First-principles data

HSE03 gives CrZrCN (P3m1) a net spin moment of 0.7 Bohr magnetons per atom.

r2SCAN gives a (11-20)-oriented surface of Mn2CaP2 (P-3m1) (d_slab = 7.5 Å) a net spin moment of 1.2 Bohr magnetons per atom.

PBEsol predicts that a (100)-oriented surface of Au2Ti (I4/mmm) (d_slab = 5.1 Å) has a net spin moment of 0.2 Bohr magnetons per atom.

PBE gives MnCuZn2 (P4/mmm) a net spin moment of 0.7 Bohr magnetons per atom.

PBE predicts that a film with its surfaces parallel to the (001) planes of In (t ≈ 7 Å, outermost In atoms replaced with Ni) has a net spin moment of 0.2 Bohr magnetons per atom.

PBEsol gives the (001) surface of Pd2Ni3 (Immm) (13.5 Å film) a net spin moment of 0.6 Bohr magnetons per atom.

PBE predicts that a (11-20)-oriented surface of CoRh (R-3m) (d_slab = 7.8 Å) has a net spin moment of 1.2 Bohr magnetons per atom.

LDA predicts that a (101)-oriented surface of CuAl2-type CrSb2 (d_slab = 10.8 Å) has a net spin moment of 0.7 Bohr magnetons per atom.

r2SCAN predicts that a (100)-oriented surface of murashkoite (FeP) (d_slab = 7.6 Å) (remark: not the ground state) has a net spin moment of 0.8 Bohr magnetons per atom.

PBE gives a (0001) film of Fe3Co2 (about 8 Å thick ({111} on the underlying cubic axes), with Pd for the outermost Co) a net spin moment of 2.1 Bohr magnetons per atom.

PBE gives CrNbSe4 (P2/m) a net spin moment of 0.4 Bohr magnetons per atom.

r2SCAN+D3(BJ) gives a (001)-oriented surface of stranskiite (Zn2CuAs2O8) (d_slab = 18.8 Å) a net spin moment of 0.1 Bohr magnetons per atom.

PBEsol predicts that a (001)-oriented surface of CuCo (P2/m) (d_slab = 6.1 Å) has a net spin moment of 0.8 Bohr magnetons per atom.

LDA gives VHfO4 (P2_1) a net spin moment of 0.2 Bohr magnetons per atom.

PBE gives a (001)-oriented surface of MnTe2 (Pa-3) (d_slab = 6.4 Å) a net spin moment of 1.2 Bohr magnetons per atom.

PBE gives a (001)-oriented surface of Co5Ru (P2/m) (d_slab = 6.2 Å) a net spin moment of 1.6 Bohr magnetons per atom.

PBE gives a (110)-oriented surface of CrS2 (I-42d) (d_slab = 9.0 Å) a net spin moment of 0.7 Bohr magnetons per atom.

PBE+D3(BJ) predicts that CoFeO4 (P2/m) has a net spin moment of 0.5 Bohr magnetons per atom.

AM05+U gives HoY3N4 (Pm-3m) (remark: doubtful: the run may have ended in a false, metastable or unconverged electronic or spin state) a net spin moment of 0.5 Bohr magnetons per atom.

PBEsol predicts that a (111)-oriented surface of L12 Fe3Ge (d_slab = 8.3 Å) has a net spin moment of 1.7 Bohr magnetons per atom.

PBEsol predicts that the (010) surface of MoMn (Cmmm) (10.6 Å film) (remark: doubtful) has a net spin moment of 0.7 Bohr magnetons per atom.

LDA gives a 2D slab of alpha-TiCl3 (number of layers: 2) a net spin moment of 0.3 Bohr magnetons per atom.

PBEsol gives CuZnCd2Ge2O8 (Pm) a net spin moment of 0.1 Bohr magnetons per atom.

PBE predicts that PdCo (R-3m) has a net spin moment of 1.1 Bohr magnetons per atom. Experimentally, PdCo (phase not stated) has a saturation moment per atom of 1.16 μB.

PBEsol gives a (11-20)-oriented surface of Hf2CrCN2 (P3m1) (d_slab = 7.9 Å) a net spin moment of 0.2 Bohr magnetons per atom.

PBE predicts that a (110)-oriented surface of gupeiite (Fe3Si) (d_slab = 9.9 Å) has a net spin moment of 1.4 Bohr magnetons per atom.

PBEsol gives a (100)-oriented surface of Al3CuGd (I4mm) (d_slab = 4.1 Å) a net spin moment of 1.4 Bohr magnetons per atom.

LDA predicts that a (110)-oriented surface of NiFe2NO (I4mm) (d_slab = 5.9 Å) has a net spin moment of 1.3 Bohr magnetons per atom.

revPBE gives a (100)-oriented surface of CuCo3 (I4/mmm) (d_slab = 3.5 Å) a net spin moment of 1.4 Bohr magnetons per atom.

PBE predicts that the (110) surface of CoCu3 (Fm-3m) (4.1 Å film) has a net spin moment of 0.4 Bohr magnetons per atom.

PBE gives FeLiF4 (Cmmm) (remark: not the ground state) a net spin moment of 0.8 Bohr magnetons per atom.

PBE predicts that the (110) surface of CoPdNi (I4mm) (7.3 Å film) has a net spin moment of 1.0 Bohr magnetons per atom.